{"compound": "near-interface O vacancy with added NH, for a-SiO2 on a-InGaZnO4", "system": "1.3 Å into the a-InGaZnO4 from interface 1", "method": "r²SCAN", "remark": "one site in one model; a lower structure may be missing; not checked against measurements", "NH binding energy referenced to the isolated radical (Fermi level at the center of the amorphous InGaZnO4 bandgap, positive if favorable) [eV]": 2.74, "NH binding energy E_b (vs. free radical, E_F at the a-InGaZnO4 CBM, positive = bound) [eV]": 4.25}
{"compound": "an O vacancy with added NH near the interface of amorphous Al2O3 on amorphous InGaZnO4", "system": "5.1 Å into the amorphous Al2O3 from interface 1", "method": "HSE06", "remark": "one site in one model; the passivant doesn't stay bonded at the defect; not checked against measurements", "energy released on binding a free NH radical (positive if bound), charge +1 throughout [eV]": 4.05}